Computed values

We ran r2SCAN+rVV10 on tetrakis(ethylmethylamido)hafnium adsorbed on amorphous SiO2 surface with an OH density of 4.1 nm⁻² (1.45 nm² cell) (remark: not checked against measurements; one patch of a glass that a learned potential made; the slab has a lower form) and found that its energy change on adsorption of the intact molecule (negative if bound) is -1.44 eV.